DFT results

* amorphous indium gallium zinc oxide with an atomic ratio of In:Ga:Zn = 5:1:6, In atom (neighbours O at 2.07, 2.10, 2.14 and 2.14 Å; nearest metal Zn at 3.01 Å; 2.26 Å from the defect) at an O vacancy (charge +1; the missing O was bonded to 3 In and 1 Zn; nearest metals Zn at 1.8 Å, In at 2.3 Å, In at 2.5 Å, In at 2.8 Å and In at 2.9 Å): DFT-r2SCAN (remark: not checked against measurements; a learned potential made the glass; it may ionize in a larger cell; this method's Ga and In couplings were 30 to 70% too small in two measured radicals; the isotropic part lacks core polarization; this form is never the stable one in HSE06) Fermi contact term for ¹¹⁵In 1164 MHz, principal value of A(¹¹⁵In) with the smallest magnitude 1124 MHz, principal value of A(¹¹⁵In) with the second-largest magnitude 1128 MHz, principal value of A(¹¹⁵In) with the largest magnitude 1239 MHz
* Nb-doped InGaZnO4 (R3m, 25% of Ga sites substituted, 3.1×10²¹ cm⁻³), crystal with Ga and Zn in separate layers, periodic array of neutral dopants, at the undoped r2SCAN lattice, site symmetry m, no spin-orbit coupling: LAK on r2SCAN geometries (remark: not checked against measurements; another form is close in energy, and other methods may prefer it; the band is ill-defined, so it's taken as rigid; dopant states pin the Fermi level, so the carrier count is an estimate) EF − EC 1.667 eV
* gas-phase abstraction from WOCl4 by SiH3 to form WOCl3 and SiH3Cl: CCSD(T)//ωB97X-D3(BJ) (remark: the same calculation in ωB97M-V missed its lab check on transition metals' reaction enthalpies; strong spin-orbit coupling is left out) enthalpy change from reactants to products at 298 K -168.4 kJ mol⁻¹
* 4H-SiC (space group P63mc), Sr on C's site, on the 2a site with 4 Si neighbours at a mean 1.89 Å, in the growth that favours it most, with chemical potentials relative to the elements of -0.88 eV for Sr and -0.41 eV for C: r2SCAN with HSE06 band edges (remark: not converged with the cell's size; not checked against measurements) ΔEf(q = 0) with the Fermi energy at the VBM 13.05 eV, ΔEf(q = -1) with the Fermi energy at the VBM 15.68 eV, ΔEf(q = -2) with the Fermi energy at the VBM 19.20 eV
* single Sn atom on suspended single-layer 1H-MoSe2 with one V_Se in the top face: rev-vdW-DF2 on r2SCAN+rVV10 geometries (remark: not checked against measurements; assumes that the spin changes freely) Ea for penetration of the sheet from above, from the landing site 5.67 eV, energy barrier for penetration through the sheet from below, measured from the landing site 3.42 eV
* SiCl3I_ads → SiCl2I_ads + Cl_ads on silicon-terminated CoSi2(111): r2SCAN+rVV10//rev-vdW-DF2 (remark: not checked against measurements) reaction energy for separately adsorbed reactants and products -1.09 eV
* cubic Y2O3 (space group Ia-3, No. 206), interstitial B (B_i) diffusion, path: the lowest for long-range travel, charge +3: DFT-r2SCAN (remark: a rival form or path lies close; not checked against measurements) lowest principal value of the elastic dipole difference, saddle point minus orientation-averaged ground state (positive = expansive) -10.9 eV, intermediate principal component of the activation elastic dipole, saddle point minus orientation-averaged ground state (positive if it expands the crystal) 0.1 eV, ΔP_max, largest principal elastic dipole of the transition state after subtracting the orientation-averaged ground-state dipole (positive for dilatation of the crystal) 1.5 eV
* NiAl (space group Pm-3m, No. 221), vacancy-mediated migration of Fe, on Ni's site, paired with a vacancy of Ni, rich limits set by the pure elements or spontaneous vacancies, ignoring other compounds: RPBE on r2SCAN geometries (remark: the same calculation in r2SCAN missed its lab check; an upper bound; diffusion in real samples may be far faster) activation energy for diffusion including vacancy formation in the nickel-rich limit 3.56 eV, activation energy for diffusion including vacancy formation in the aluminum-rich limit 2.52 eV
* Si30C10O55H30 model of organosilicate glass (SiCOH) with a methyl-to-silicon ratio of 1:3, one HCl molecule, at one cell's lowest site, centred 2.72 Å from the nearest atom of the undisturbed glass, closest contact H to O 1.79 Å: r2SCAN+rVV10 (remark: not checked against measurements; the glass is a bond-switching model) energy of solution from the gas phase (negative if energetically favourable) -0.44 eV, ZPE correction to the solution energy 0.05 eV
* c-Si, Sb_Si-N_i, net spin 0 μB at charge +2 and 1 μB at charge +1: DFT-r2SCAN (remark: one charge would lose its carrier to a band; this method missed its lab check) (2+/1+) thermodynamic transition level above the valence band edge -0.08 eV, (2+/1+) thermodynamic transition level below the conduction band edge 0.86 eV
* fcc Ir(100) with an ordered adlayer of one O atom per primitive surface cell, primitive surface cell: PBEsol + Boltzmann transport (remark: the same calculation in r2SCAN missed its lab check; the layer's order was imposed; the layer has no moiré or disorder to scatter from) diffuse scattering fraction 1 - p (0 for specular scattering) 0.181, resistivity increase due to surface scattering times film thickness, per surface, for thick films 1.33 μΩ cm nm
* CH2C(O)O* + O* → CHC(O)O* + OH* on Ru(10-15): harmonic transition-state theory on r2SCAN+rVV10//rev-vdW-DF2 (remark: the same calculation in rev-vdW-DF2 missed its lab check on barriers) log10 of the forward rate constant in s⁻¹ at 200 °C, per site at unit coverages -1.4, log10 of the forward rate constant in s⁻¹ at 300 °C, per site at unit coverages 1.2, log10 of the forward rate constant in s⁻¹ at 400 °C, per site at unit coverages 3.0, log10(k_rev/s⁻¹) at 300 °C, per site at unit coverages 2.9
* monoclinic ZrO2 (space group P2_1/c, No. 14), W_i: DFT-r2SCAN closest tungsten–oxygen distance, charge state 0 2.10 Å
* a shorted capacitor of polar (Pca21) Hf0.5Zr0.5O2 (001) between Mo(110) electrodes, 8 cation planes thick, ordered alloy, bcc Mo strained to fit the film, abrupt single-domain model, polarization counted from cubic fluorite, with Nb in place of all the outermost cations and 1/2 O added for each outermost cation at its top interface, at the bottom electrode: PBEsol with a finer k-mesh on r2SCAN+rVV10 geometries (remark: the same calculation in r2SCAN+rVV10 missed its lab check; includes any change in the interface's bonding) Φn(P away from electrode) − Φn(P toward electrode) 0.18 eV
* alpha-quartz SiO2 (space group P3221), As on Si's site, charge 0, spin 1/2, about C2 symmetry, nucleus: O with 1 Si at 1.62 Å and 1 As at 1.82 Å, 1.82 Å from the atom with the most spin, mean of 2 alike: DFT-HSE06 (remark: this charge is never the stable one) atomic p spin population ρp (PAW sphere) 0.193 electrons
* gas-phase dissociation PMe2(OtBu)⁺ → PMe2⁺ + OtBu: ωB97M-V//ωB97X-D3(BJ) (remark: not checked against measurements) 0 K dissociation energy 3.96 eV